Simulation summary

| Formula | Symmetry | System | Functional | Remark | Result |
|---|---|---|---|---|---|
| NaNbS$_2$ | P6$_3$/mmc, no. 194 | (0001) biaxial strain, ε = -2.25% | PET-MAD-S 1.6 (machine-learned potential) | - | energy relative to the unstrained cell 11.86 meV/atom; mean in-plane stress, positive in tension -4.786 GPa |
| AlCl3 | C2/m | -2.25% equibiaxial strain in (001) | PBE+D3(BJ) | - | energy relative to the unstrained cell 7.414 meV/atom; mean in-plane stress, positive in tension -2.371 GPa |
| wurtzite GaN | P6$_3$mc, no. 186 | +1% [0001] uniaxial strain | Stillinger-Weber (force field) | - | energy relative to the unstrained cell 1.100 meV/atom; uniaxial stress, positive in tension 3.086 GPa |
| wurtzite InP | - | -3% biaxial strain in (11$\bar{2}$0), no Poisson relaxation | PET-OMat-S+D3(BJ) (machine-learned potential) | - | energy relative to the unstrained cell 22.91 meV/atom; mean in-plane stress, positive in tension -5.066 GPa |
| WMoSi$_4$ | C2/m, no. 12 | +2% biaxial strain in (001), no Poisson relaxation | PET-OMAD-S (machine-learned potential) | - | energy relative to the unstrained cell 16.23 meV/atom; mean in-plane stress, positive in tension 9.441 GPa |
| W$_2$Se$_3$Te | - | atomically thin sheet, ΔL/L$_0$ = +2.25% along the in-plane direction orthogonal to a shortest lattice vector, other dimensions clamped | MACE-MPA-0 (machine-learned potential) | - | energy relative to the unstrained cell 5.578 meV/atom; uniaxial stress, positive in tension 2.367 N/m |
| MgMnF$_4$ | Cmmm, no. 65 | +3% [010] uniaxial strain, lateral dimensions fixed | PET-OMat-S (machine-learned potential) | - | energy relative to the unstrained cell 5.260 meV/atom; uniaxial stress, positive in tension 4.298 GPa |
| Sr3HfMn2O9 | P4mm | -2.25% biaxial strain in the (001) plane, other dimensions held | PET-OMat-S (machine-learned potential) | - | energy relative to the unstrained cell 14.16 meV/atom; mean in-plane stress, positive in tension -8.203 GPa |
| Sr$_2$TiRuO$_6$ | P4/mmm, no. 123 | +3% [100] uniaxial strain, lateral dimensions fixed | SevenNet-l3i5 (machine-learned potential) | - | energy relative to the unstrained cell 8.927 meV/atom; uniaxial stress, positive in tension 7.515 GPa |
| W$_4$S$_3$Se$_5$ | Cm, no. 8 | +1.5% biaxial strain in (100), no Poisson relaxation | CHGNet 0.3.0+D3(BJ) (machine-learned potential) | - | energy relative to the unstrained cell 6.857 meV/atom; mean in-plane stress, positive in tension 3.814 GPa |
| Hf$_2$ZrSnSe$_8$ | - | atomically thin sheet, ε$_{biax}$ = +1% in plane | DFT (PBEsol) | - | energy relative to the unstrained cell 1.856 meV/atom; mean in-plane stress, positive in tension 0.755 N/m |
| cubic double perovskite Ba$_2$CaMoO$_6$ | - | (001) biaxial strain, ε = -1.5% | DFT (PBE) | - | energy relative to the unstrained cell 5.794 meV/atom; mean in-plane stress, positive in tension -3.963 GPa |
| VTa$_2$NbO$_8$ | Cmm2, no. 35 | +2% biaxial strain in (001), no Poisson relaxation | SevenNet-0 (machine-learned potential) | - | energy relative to the unstrained cell 11.71 meV/atom; mean in-plane stress, positive in tension 7.338 GPa |
| Na$_3$BiO$_4$ | Cmmm, no. 65 | (001) biaxial strain, ε = -0.8% | DFT (PBEsol) | - | energy relative to the unstrained cell 0.925 meV/atom; mean in-plane stress, positive in tension -1.122 GPa |
| hexagonal close-packed Y | - | (0001) biaxial strain, ε = +1.2% | MEAM (force field) | - | energy relative to the unstrained cell 2.491 meV/atom; mean in-plane stress, positive in tension 0.982 GPa |
| In2Ga2SbBi3 | Pm | -3.6% biaxial strain in the (001) plane, other dimensions held | DFT (PBEsol) | - | energy relative to the unstrained cell 21.81 meV/atom; mean in-plane stress, positive in tension -3.902 GPa |
| AlBNP | P$\bar{6}$m2, no. 187 | +2% [11$\bar{2}$0] uniaxial strain | PBE+D3(BJ) | - | energy relative to the unstrained cell 6.495 meV/atom; uniaxial stress, positive in tension 7.350 GPa |
| stishovite (SiO2) | P42/mnm | -3.6% uniaxial strain along [110] | MACE-MPA-0 (machine-learned potential) | - | energy relative to the unstrained cell 18.75 meV/atom; uniaxial stress, positive in tension -21.36 GPa |
| GaAlP2 | P3m1 | -3% uniaxial strain along [11-20], other dimensions held | PET-OMat-S+D3(BJ) (machine-learned potential) | - | energy relative to the unstrained cell 9.211 meV/atom; uniaxial stress, positive in tension -4.959 GPa |
| Be3ZnO3Se | Pm | +0.75% uniaxial strain along [100] | DFT (PBEsol) | - | energy relative to the unstrained cell 0.239 meV/atom; uniaxial stress, positive in tension 1.060 GPa |
| ZrHf$_2$S$_4$Se$_2$ | P3m1, no. 156 | (0001) biaxial strain, ε = -0.5% | PET-MAD-S 1.6+D3(BJ) (machine-learned potential) | - | energy relative to the unstrained cell 0.373 meV/atom; mean in-plane stress, positive in tension -0.695 GPa |
| CuAu-ordered GaAlAs2 | P-4m2 | +2% uniaxial strain along [001] | DFT-LDA | - | energy relative to the unstrained cell 2.146 meV/atom; uniaxial stress, positive in tension 1.617 GPa |
| CaCeZr$_2$O$_7$ | Imma, no. 74 | (100) biaxial strain, ε = -1.5% | MACE-MPA-0 (machine-learned potential) | - | energy relative to the unstrained cell 5.321 meV/atom; mean in-plane stress, positive in tension -4.157 GPa |
| SnGeO4 | Pmn21 | +2.25% shear strain between [001] and [100] | rigid-ion Morse (force field) | - | energy relative to the unstrained cell 1.977 meV/atom; shear stress 2.643 GPa |
| Nb4AsP3 | C2 | +1.6% biaxial strain in the (001) plane, other dimensions held | SevenNet-0 (machine-learned potential) | - | energy relative to the unstrained cell 9.339 meV/atom; mean in-plane stress, positive in tension 5.396 GPa |
| Zn$_2$SeTe | P3m1, no. 156 | (11$\bar{2}$0) biaxial strain, ε = -0.5% | Stillinger-Weber (force field) | - | energy relative to the unstrained cell 0.506 meV/atom; mean in-plane stress, positive in tension -0.642 GPa |
| Cd$_4$S$_3$Se | Amm2, no. 38 | +3% [010] uniaxial strain | PET-OMat-S (machine-learned potential) | - | energy relative to the unstrained cell 3.537 meV/atom; uniaxial stress, positive in tension 1.407 GPa |
| PtAu | P$\bar{6}$m2, no. 187 | (0001) biaxial strain, ε = +1.5% | PET-OMAD-S (machine-learned potential) | - | energy relative to the unstrained cell 6.750 meV/atom; mean in-plane stress, positive in tension 4.395 GPa |
| W2GeSi3 | Amm2 | -0.8% biaxial strain in the (001) plane | PET-OMat-S (machine-learned potential) | - | energy relative to the unstrained cell 2.510 meV/atom; mean in-plane stress, positive in tension -3.669 GPa |
| CdInGaO$_4$ | Imma, no. 74 | -2.25% biaxial strain in (100), no Poisson relaxation | DFT (PBE) | doubtful | energy relative to the unstrained cell 15.34 meV/atom |
| Na$_2$CaNI | P4/mmm, no. 123 | +3% [100] uniaxial strain | PBE+D2 | - | energy relative to the unstrained cell 3.350 meV/atom; uniaxial stress, positive in tension 1.679 GPa |
| Nb$_2$Ru$_3$Co$_3$ | P$\bar{4}$m2, no. 115 | -1% [100] uniaxial strain | PET-OMat-S (machine-learned potential) | - | energy relative to the unstrained cell 0.719 meV/atom; uniaxial stress, positive in tension -1.629 GPa |